Calculated properties

unsupported 5-cation-layer slab model of the brookite TiO$_{2}$ (210) surface, indexed on a 9.2 × 5.4 × 5.1 Å cell, bare by LDA on r2SCAN+rVV10 geometries (remark: not checked against measurements; these methods wrongly put other TiO2 phases below rutile) => energy difference ΔE relative to the bulk tetragonal rutile (P42/mnm) phase 190.9 meV per cation, bulk energy of the corresponding polymorph with respect to rutile (P42/mnm) -31.7 meV per cation